DFT results

compound  space group  system  functional  result
monoclinic Mg3Zn2STe4  #8  fixed Cd3Zn2STe4 cell  DFT (r2SCAN)  mean nearest-neighbor separation 2.612 Å; avg. NN distance at the Mg site (4 neighbors) 2.742 Å
trigonal ordered Mg0.25Cd0.75Te  #156  fixed MgZn3Te4 cell  DFT (r2SCAN)  mean nearest-neighbor separation 2.679 Å; avg. NN distance at the Cd site (4 neighbors) 2.699 Å